Calculated properties

We ran r2SCAN on PdNi₂Fe₃ [No. 65] and found that its magnitude of C_Q(Pd) is 6.48 MHz and its highest Pd NQR frequency is 1.81 MHz.

We ran r2SCAN+rVV10 on TaI₂Cl₂ [No. 71] and found that its magnitude of C_Q(Cl) is 10.4 MHz and its highest Cl NQR frequency is 5.21 MHz.

We ran r2SCAN+rVV10 on HgKSbSe₃ [No. 11] and found that its magnitude of C_Q(Sb) is 220 MHz and its highest Sb NQR frequency is 66.1 MHz.

When K2Cr2HAsO10 [P3221] is calculated with r2SCAN, the magnitude of C_Q(H) is 0.042 MHz, the highest H NQR frequency is 0.035 MHz, the EFG V_zz (As) is -8.23 ×10²¹ V/m², the asymmetry parameter η of the As EFG tensor is 0.39, the magnitude of C_Q(As) is 61.9 MHz and the highest As NQR frequency is 31.7 MHz.

We ran r2SCAN+rVV10 on Pb₂PoI₂ [No. 166] and found that its magnitude of C_Q(I) is 16.1 MHz and its highest I NQR frequency is 4.84 MHz.

We ran r2SCAN on Y6RuGa2 [P-62m] and found that its magnitude of C_Q(Ga) is 8.41 MHz and its highest Ga NQR frequency is 4.21 MHz.

When NiLaCa [No. 63] is calculated with r2SCAN, the magnitude of C_Q(La) is 22.4 MHz, the highest La NQR frequency is 4.79 MHz, the EFG V_zz (Ni) is 4.79 ×10²¹ V/m², the asymmetry parameter η of the Ni EFG tensor is 0.61, the magnitude of C_Q(Ni) is 18.8 MHz and the highest Ni NQR frequency is 9.95 MHz.

We ran r2SCAN on ScSO₅H [No. 15] and found that its magnitude of C_Q(H) is 0.290 MHz, its highest H NQR frequency is 0.222 MHz, its EFG V_zz (S) is -0.93 ×10²¹ V/m², its asymmetry parameter η of the S EFG tensor is 0.83, its magnitude of C_Q(S) is 1.57 MHz and its highest S NQR frequency is 0.869 MHz.

When AlPt₂Ca [No. 194] is calculated with r2SCAN, the magnitude of C_Q(Al) is 12.1 MHz and the highest Al NQR frequency is 3.62 MHz.

We ran r2SCAN on InPt₆Ti [No. 123] and found that its magnitude of C_Q(In) is 52.3 MHz and its highest In NQR frequency is 8.71 MHz.

When InPbAgCl₆ [No. 163] is calculated with r2SCAN+rVV10, the magnitude of C_Q(In) is 0.807 MHz, the highest In NQR frequency is 0.134 MHz, the EFG V_zz (Cl) is 11.2 ×10²¹ V/m², the asymmetry parameter η of the Cl EFG tensor is 0.84, the magnitude of C_Q(Cl) is 22.1 MHz and the highest Cl NQR frequency is 12.3 MHz.

We ran r2SCAN on MgZrTi [P4/nmm] and found that its magnitude of C_Q(Zr) is 13.3 MHz, its highest Zr NQR frequency is 3.98 MHz, its EFG V_zz (Ti) is 0.38 ×10²¹ V/m², its asymmetry parameter η of the Ti EFG tensor is 0.00, its magnitude of C_Q(Ti) is 2.29 MHz and its highest Ti NQR frequency is 0.491 MHz.

When RuMnTa₂ [No. 123] is calculated with r2SCAN, the magnitude of C_Q(Mn) is 10.9 MHz, the highest Mn NQR frequency is 3.26 MHz, the EFG V_zz (Ru) is 3.78 ×10²¹ V/m², the asymmetry parameter η of the Ru EFG tensor is 0.00, the magnitude of C_Q(Ru) is 42.1 MHz and the highest Ru NQR frequency is 12.6 MHz.

When Ga₂La [No. 141] is calculated with r2SCAN, the magnitude of C_Q(Ga) is 3.57 MHz and the highest Ga NQR frequency is 2.00 MHz.

We ran r2SCAN+rVV10 on Sr₄AsS₂Cl [No. 139] and found that its magnitude of C_Q(S) is 0.645 MHz, its highest S NQR frequency is 0.322 MHz, its EFG V_zz (Cl) is 0.46 ×10²¹ V/m², its asymmetry parameter η of the Cl EFG tensor is 0.00, its magnitude of C_Q(Cl) is 0.910 MHz and its highest Cl NQR frequency is 0.455 MHz.

When NaReO2F2 [Cmcm] is calculated with r2SCAN, the magnitude of C_Q(Re) is 730 MHz, the highest Re NQR frequency is 216 MHz, the EFG V_zz (F) is 9.15 ×10²¹ V/m² and the asymmetry parameter η of the F EFG tensor is 0.06.